Calculated properties

1. tetragonal CuGe$_4$Se$_3$Te$_2$ (No. 107): PET-OMat-S (machine-learned potential) average volume per atom 24 Å³ per atom
2. RuGe3O8 (Immm): PBEsol average volume per atom 10 Å³ per atom
3. trigonal ZrSi$_5$C$_3$Ge$_3$ (No. 156): r2SCAN average volume per atom 15 Å³ per atom
4. BaMgBiTaO6 (F-43m): r2SCAN ΔH$_f$ -2.6 eV/atom
5. orthorhombic ordered Si$_{0.5}$Ge$_{0.25}$Sn$_{0.25}$ (No. 25), (001) in-plane biaxial strain of +4.5%: GFN1-xTB (tight binding) E$_{strained}$ − E$_{unstrained}$ 25.77 meV per atom, average in-plane normal stress (+ tensile, − compressive) 3.646 GPa
6. rhombohedral GeBi$_2$Te$_4$ (No. 166), [11$\bar{2}$0] axis strained uniaxially by -2.4%: LDA hole effective mass m$_h$* harmonically averaged over directions 0.055 m0, E$_{strained}$ − E$_{unstrained}$ 3.699 meV per atom, uniaxial stress (tension positive) -1.593 GPa
7. monoclinic ordered BeZn$_{0.5}$Cd$_{2.5}$S$_4$ (No. 5), cell parameters taken from Be$_2$Mg$_5$ZnS$_8$: HSE06 calculated band-gap energy 3.1 eV
8. monoclinic La$_4$PdO$_7$ (No. 12), -4.5% [100] uniaxial strain, lateral dimensions fixed: r2SCAN hole effective mass m$_h$* harmonically averaged over directions 1.992 m0, E$_{strained}$ − E$_{unstrained}$ 27.54 meV per atom, uniaxial stress (tension positive) -13.00 GPa
9. tetragonal IrFe$_8$ (No. 139): HSE06 (remark: doubtful: it relaxed to a cell whose proportions differ from the given one's by over 8%) magnetic moment per atom 2.8 Bohr magnetons per atom
10. Ga3AlAs3Sb (R3m), -1.2% biaxial strain in the (0001) plane: r2SCAN average volume per atom 24 Å³ per atom
11. TiSSe, sheet, +4% uniaxial strain in its plane, at right angles to a shortest lattice vector, other dimensions held: PBEsol nearest-neighbor distance averaged over all atoms 2.450 Å, thickness d from the bottommost to the topmost atom 2.913 Å, shortest S–neighbor distance in the first coordination shell 2.397 Å, longest S bond length in the first coordination shell 2.410 Å
12. trigonal Nb$_3$Co$_8$Zn (No. 156): SCAN+rVV10 calculated band-gap energy 0.0 eV